BaGa2H2 [P-3m1], under uniaxial strain of +3% in the [0001] direction by LDA → D(E) averaged from about 0.2 eV below to about 0.2 eV above EF 0.074 states/eV per atom
Cs [Im-3m], -2.4% uniaxial strain along [001], other dimensions held by PBEsol → D(E) averaged from about 0.2 eV below to about 0.2 eV above EF 1.281 states/eV per atom, avg. Fermi velocity vF 5.269 10⁵ m/s